{"formula": "AlN", "case": "Sc replacing Al, charge 0, atom: Al with 4 N at 1.89 to 1.93 Å, 4.9 Å from the defect", "xc": "PBEsol ΔSCF on r2SCAN geometries", "remark": "such values missed their lab check, which had only other elements", "core-level Al 2p binding-energy shift (relative to the perfect crystal) [eV]": 0.15}
{"formula": "alpha-Al₂O₃", "case": "Ge replacing Al adjacent to a native O interstitial, charge -3, atom: Al with 7 O at 1.83 to 2.35 Å, 1.9 Å from the defect", "xc": "HSE06 ΔSCF on r2SCAN geometries", "remark": "such values missed their lab check, which had only other elements", "core-level Al 2p binding-energy shift (relative to the perfect crystal) [eV]": -0.83}
{"formula": "amorphous Al₂O₃ film on amorphous SiO₂", "case": "Al atom (bonded to 4 O at 1.76 to 1.91 Å and 1 F at 2.02 Å; bonded to the added F; 2.0 Å into the amorphous Al2O3 from the interface) at an O vacancy with added F (charge +1; 0.3 Å into the amorphous Al2O3 from the interface) in a stack", "xc": "HSE06 ΔSCF", "remark": "atoms' shifts narrowly missed their lab check; one small model of the interface; includes a wider rearrangement of the stack; the frozen core made Al's shifts 12% off in test molecules", "core-level Al 2p binding-energy shift (relative to the mean line inside the amorphous Al2O3 without the defect) [eV]": 1.00}
{"formula": "amorphous Al2O3 on amorphous InGa3Zn2O8", "case": "Al atom (bonded to 5 O at 1.75 to 2.07 Å; 2.2 Å from the defect's centre; 2.9 Å into the amorphous Al2O3 from the interface) at an O vacancy (charge +2; 5.2 Å into the amorphous Al2O3 from the interface) in a stack", "xc": "PBEsol ΔSCF on HSE06 geometries", "remark": "atoms' shifts narrowly missed their lab check; one small model of the interface; the frozen core made Al's shifts 12% off in test molecules", "core-level Al 2p binding-energy shift (relative to the mean line inside the amorphous Al2O3 without the defect) [eV]": 1.13, "initial-state part of the Al 2p shift (relative to the mean line inside the amorphous Al2O3 without the defect) [eV]": 1.17, "final-state (screening) part of the Al 2p shift (relative to the mean line inside the amorphous Al2O3 without the defect) [eV]": -0.04}
{"formula": "zinc-blende AlAs", "sg": "F-43m", "case": "Si on Al's site, charge +1, atom: Al with 4 As at 2.45 to 2.50 Å, 4.0 Å from the defect", "xc": "HSE06 ΔSCF on r2SCAN geometries", "remark": "such values missed their lab check, which had only other elements", "core-level Al 2p binding-energy shift (relative to the perfect crystal) [eV]": 0.35}
{"formula": "amorphous Al₂O₃ film on amorphous In₃GaZn₂O₈", "case": "Al atom (bonded to 5 O at 1.77 to 1.96 Å; 5.3 Å into the amorphous Al2O3 from the interface) in a stack", "xc": "HSE06 ΔSCF", "remark": "atoms' shifts narrowly missed their lab check; one small model of the interface; the frozen core made Al's shifts 12% off in test molecules", "core-level Al 2p binding-energy shift (relative to the mean line inside the amorphous Al2O3) [eV]": -0.36}
{"formula": "Al₂O₃/GaAs(001) stack (As-terminated substrate)", "case": "Al atom (bonded to 4 O at 1.73 to 1.85 Å; 1.9 Å into the amorphous Al2O3 from the interface) in a stack", "xc": "HSE06 ΔSCF", "remark": "atoms' shifts narrowly missed their lab check; one small model of the interface; the frozen core made Al's shifts 12% off in test molecules", "core-level Al 2p binding-energy shift (relative to the mean line inside the amorphous Al2O3) [eV]": -0.36}